| Compound | Symmetry | System | Functional | Remark | Result |
|---|---|---|---|---|---|
| bare RuO2(110) | - | ordered monolayer of the alcohol C8H18O (R-OH → RO* + H*, R = octyl, H* on a surface anion), 2.55 molecules per nm², 1 per cell | r²SCAN+rVV10 on rev-vdW-DF2 geometries | this kind of calculation missed its lab check; r2SCAN+rVV10's magnetism here may be an artefact; such changes were mostly too negative; without spin, though the layer may be magnetic | work function change upon coating -0.85 eV |
| the aqueous cleavage of the Si-N bond of Si(NHSiH3)2(NH2)-NHSiH3 (a cluster model of silicon nitride) by water (helped by NH3) | - | 3 further explicit waters, etchant at 1 mol/L, associative path | ωB97M-V/C-PCM//B3LYP-D4 | this method missed its lab check; ωB97M-V's Si-N barriers are far below those from measured etch rates | largest free energy barrier at 25 °C measured from the reactants or any preceding minimum 82.5 kJ/mol; log10 of the per-bond transition state theory rate in s⁻¹ at 25 °C in 1 M etchant -1.7 |
| hydrolysis of the Si-Si bond in Si(SiH3)(OH)2-SiH3 (a cluster model of silicon) in aqueous solution | - | no added explicit water, 1 mol L⁻¹ etchant, direct reaction path bypassing any adduct | LC-ωPBE-D3(BJ)/SMD//B3LYP-D4 | this method missed its lab check | largest free energy barrier at 25 °C measured from the reactants or any preceding minimum 151.9 kJ/mol; per-bond log10 TST rate (rate in s⁻¹) in water alone at T = 25 °C -13.8 |
| zinc-blende gallium(III) arsenide | - | molybdenum interstitial (Mo_i), most favourable atomic arrangement for each defect charge | HSE06 | - | (2+/+) CTL above the VBM 0.37 eV; linear pressure coefficient of ε(+2/+1) − E_VBM -25 meV/GPa; d(EC − ET)/dp, +2/+1 level 142 meV/GPa |
| ruthenium monosilicide (RuSi) | Pm-3m | vanadium diffusion via vacancies, substitutional on the Ru site, paired with a Ru vacancy, chemical potentials limited by the elemental phases or spontaneous vacancy formation, competing compounds neglected | optB86b-vdW on r²SCAN geometries | the same calculation in r2SCAN missed its lab check; an upper bound; diffusion in real samples may be far faster | Ea for diffusion, equilibrium cv, Ru-rich 4.52 eV; Ea for diffusion, equilibrium cv, Si-rich 3.92 eV |
| Al2O3/4H-SiC(0001) | - | Al atom (bonded to 1 H at 1.76 Å and 4 O at 1.78 to 1.96 Å; bonded to the added H; 1.6 Å into the amorphous Al2O3 from the interface at the Si face (0001) of 4H-SiC) at interstitial H (charge -1; 2.8 Å into the amorphous Al2O3 from the interface at the Si face (0001) of 4H-SiC) in a stack | r²SCAN ΔSCF on HSE06 geometries | atoms' shifts narrowly missed their lab check; one small model of the interface; includes a wider rearrangement of the stack; atoms move off their sites; the frozen core made Al's shifts 12% off in test molecules | defect-induced shift in the Al 2p binding energy of the same atom -1.12 eV |
| clean zb ZnS(110) slab | - | etch step *Zn + *SH + HCl(g) → *Zn-Cl + H2S(g) (HCl turning SH into H2S; once the site has reacted with 1 HCl), 1.22 nm² surface cell | r²SCAN+rVV10 | not checked against measurements; other bonds change too | overall reaction energy at the most favorable site found, separated reactants to separated products -0.13 eV |
| near-interface H_i at the GaN(0001)/HfO2 interface | - | 5.1 Å from interface 2 toward the GaN bulk, N-polar GaN(000-1) in contact with HfO2, +1 charge state bonded to 1 N, -1 charge state bonded to 3 Ga | HSE06 | one site in one model; this method missed its lab check | Et − Ev (+1/-1), GaN 3.04 eV; EC − Et (+1/-1, GaN) 0.17 eV; Et − Ev (+1/-1), a-HfO2 3.67 eV; energy from the +1/-1 transition level up to the amorphous HfO2 CBM 1.88 eV |
| monolayer of NbOI2-type TaOClBr (Cl and Br on alternate bridges, with the metals paired across Cl) | - | geometry optimization started from a polar phase | LDA | not checked against measurements; it has no polar well | valence-band maximum (VBM) vs. vacuum above the slab -5.749 eV; energy of the conduction band bottom with the top-side vacuum level set to zero -4.972 eV |
| m-hafnium dioxide | - | osmium substitutional on hafnium (Os_Hf), charge +3, spin 1/2, about C1 symmetry, nucleus: O with 1 Os at 1.94 Å and 3 Hf at 2.27 to 2.43 Å, 1.94 Å from the atom with the most spin | HSE06 | - | isotropic hyperfine interaction with the oxygen-17 nucleus -6.17 MHz; ¹⁷O anisotropic hfi parameter (A∥ − a)/2 -15.7 MHz; nuclear quadrupole coupling constant of ¹⁷O -6.86 MHz; asymmetry parameter η 0.38; Voronoi spin population of the atom 0.078 electrons; s-projected spin magnetization within the atom's PAW sphere 0.001 electrons |
| anatase titania | - | manganese substitutional on titanium (Mn_Ti), overall spin moment 3 μB when the defect charge is 0, 4 μB when it is -1 | HSE06 | the host also self-traps holes; such energies were too low in their lab check | Eem^vert (h⁺ capture, initial q = -1) 1.18 eV; vertical valence-band-to-defect transition energy, initial charge 0 3.41 eV |
| a-Zn2SiO4 | - | reaction Zn-O + H2 → Zn-H + H-O of one molecule with one Zn-O bond, for cleavage of one typical Zn–O bond of length 2.07 Å, Zn center bound to 5 O, departing O bound to 1 Si and 3 Zn, angles at O of 96°, 117° and 121° to the bond | r²SCAN+rVV10 | a learned potential made the glass; reducing the cations instead may be far more favourable | computed product-state energy gap of the cell at the Gamma point 2.77 eV |
| a single Co adatom on Zr(0001) | - | - | PBEsol | the same calculation in r2SCAN+rVV10 missed its lab check on metal adatoms; functionals disagree on its spin; one such structure, met by chance | adsorption energy relative to the gas-phase atom after incorporation into or restructuring of the surface -6.377 eV |
| O2 adsorbed on the Ir(111) surface with 1.2 preadsorbed Cp ligands per nm² | - | surface cell area 1.61 nm² | RPBE//rev-vdW-DF2 | the same calculation in rev-vdW-DF2 missed its lab check on clean surfaces | ΔE_ads (negative for stable adsorption) -0.78 eV |
| a shorted capacitor of polar (Pca21) Hf0.5Zr0.5O2 (001) between B-ended ZrB2(0001) electrodes | - | 8 cation planes thick, ordered alloy, AlB2-type ZrB2 strained to fit the film, abrupt single-domain model, polarization counted from cubic fluorite | PBEsol on r²SCAN+rVV10 geometries | the same calculation in HSE06 missed its lab check | electron injection barrier at the electrode to which the polarization points 2.34 eV; hole injection barrier at the electrode to which the polarization points 1.74 eV |
| α-cristobalite SiO2(101) with 4.9 single silanols per nm² | - | gain peak (mostly the umbrella of CH3 bonded to Si) in the infrared difference spectrum (after less before, reacting groups only, field normal to the surface, 20 cm-1 line width) of the step O-H* + SiMe3(OEt) → O-SiMe2(OEt)* + CH4, 1.6 nm² cell | r²SCAN+rVV10 | such values missed their lab check in r2SCAN+rVV10; the product may have lower forms | harmonic normal-mode frequency 1280 cm⁻¹ |